Simulation summary

- Sr₃InO in Pm-3m: DFT (PBEsol) calculated VBM–CBM gap 0.0 eV
- ordered Si₀.₅Ge₀.₅ in P-6m2: DFT-LDA atomic volume 21 Å3/atom
- Nb5Ag in P4/mmm, on the lattice of Nb5Cu: DFT-LDA electronic density of states near the Fermi level (within about 0.2 eV) 0.906 states/eV per atom
- Pt9AlGa2 in P-3m1: PET-OMat-S (machine-learned potential) formation energy per atom -0.5 eV per atom